{"formula": "Th2RuAl3", "sg": "P63/mmc", "xc": "r²SCAN", "E_f [eV/atom]": -0.54}
{"formula": "monoclinic Cu2SiS3", "sg": "Cc", "xc": "r²SCAN", "hydrogenic donor ionization energy ED [meV]": 44.3, "hydrogenic donor radius [Å]": 16.7, "static dielectric constant for point-charge screening": 9.7}
{"formula": "Cl5DyK2", "sg": "Pnma", "xc": "r²SCAN+rVV10", "shear modulus [GPa]": 15, "Young's modulus of elasticity [GPa]": 37}
{"formula": "O4SbSc", "sg": "Cmmm", "case": "(010) surface", "xc": "r²SCAN", "ionization potential (IP) [eV]": 7.72}
{"formula": "Na2Re3Se6", "sg": "C2/c", "xc": "r²SCAN+rVV10", "net magnetization [μ_B/atom]": 0.00}
{"formula": "CTa3V3", "sg": "Fd-3m", "xc": "r²SCAN", "E_f [eV/atom]": -0.34}
{"formula": "Cu7Ga8LiO16", "sg": "C2/m", "case": "(130) surface", "xc": "r²SCAN", "E_surf [J/m²]": 0.98}
{"formula": "NiS4Y5", "sg": "C2/m", "xc": "r²SCAN", "E_f [eV/atom]": -1.89}